Computed values

| crystal | symmetry | system | functional | result |
|---|---|---|---|---|
| ZnSe2C2O6F6 | R-3 | - | LDA | me* 0.94 mₑ |
| rhombohedral SiP | No. 166 | +2% (0001) biaxial strain, out-of-plane dimension fixed | r2SCAN+D3(BJ) | mean nearest-neighbour distance 2.280 Å; min. P–1NN distance 2.280 Å; first-shell P bond distance (max.) 2.280 Å |